Formula; Case; Theory; Remark; Arrhenius activation energy for product desorption into the gas phase at 250 °C [eV]; log10 of the rate coefficient for desorption of the gaseous product in s⁻¹ at 250 °C
methylated amorphous SiO2 (a model of SiOCH), with 2.8 Si-CH3 and 1.4 OH per nm²; "reaction O-H* + CoCp2 → O-Co(C5H5)* + CpH (CoCp2 = bis(cyclopentadienyl)cobalt) at a full inhibitor layer of (dimethylamino)trimethylsilane (bound by SiMe3(NMe2) + H* → SiC3H9* + C2H7N; 0.7 per nm²), 1.45 nm² cell, gas at 10 Pa"; transition-state theory on HSE06-D3(BJ)//r2SCAN+rVV10; "not checked against measurements; its electronic state is in doubt; one patch of a glass that a learned potential made; the slab may have a lower form; with estimated vibrations"; 0.84; 11.1
a-Al2O3 with a surface OH coverage of 7.2 per nm²; reaction OH* + Hacac → acac* + H2O (Hacac = acetylacetone (enol)), 1.11 nm² cell, gas at 10 Pa; transition-state theory on ωB97M-V//r2SCAN+rVV10; "not checked against measurements; one patch of a glass that a learned potential made; other bonds change too; the slab has a lower form"; 0.77; 9.1